## tetragonal CdInAlTe4 (No. 82)
r2SCAN+rVV10 with independent particles and r2SCAN+rVV10's gap results
electronic permittivity by independent particles: 8.46
spread of the onset of absorption between polarisations: 0.03 eV

## rhombohedral CsTaO3 (No. 160)
r2SCAN+rVV10 results
net moment: 0.00 μB/atom

## CsNbMoO6 (Ima2)
r²SCAN results
volume: 16.0 Å³/atom

## beta-SnSe
rev-vdW-DF2 results
density: 6.13 g/cm³
energy above competing phases: 10 meV/atom
measured: SnSe (Pnma): density 6.179 g/cm³

## trigonal HgAsO3 (No. 162)
HSE06 results
net moment: 0.00 μB/atom

## monoclinic CsKSn2As2 (No. 6)
r²SCAN results
density: 4.37 g/cm³
energy above competing phases: 64 meV/atom
cohesive energy: 2.73 eV/atom

## hexagonal ZrBeSi (No. 194)
PBEsol with the coupling to phonons results
Sommerfeld coefficient γ: 1.17 mJ/(mol K²)

## hexagonal Ca2Os2I (No. 194)
r2SCAN+rVV10, from the Fermi surface results
mean plasma frequency: 2.21 eV

## trigonal TiNb2CN2 (No. 164)
anisotropic Eliashberg theory in r2SCAN results
superconducting temperature by anisotropic Eliashberg theory in r2SCAN: 26.4 K

## monoclinic SbTeI (No. 12)
r2SCAN+D4 results
calculated Kane energy of the transition across the least direct gap: 0.00 eV
calculated height of the onset of absorption above the band gap: 0.46 eV

## rhombohedral SrSnH6 (No. 166), temperature: 600, doping: 21
scattering in proportion to the density of states in r2SCAN with spin-orbit coupling results
Seebeck coefficient with 10²¹ holes per cm³ at 600 K, with scattering in proportion to the density of states: 116 μV/K

## trigonal In2O (No. 164)
HSE06 results
calculated band gap: 0.00 eV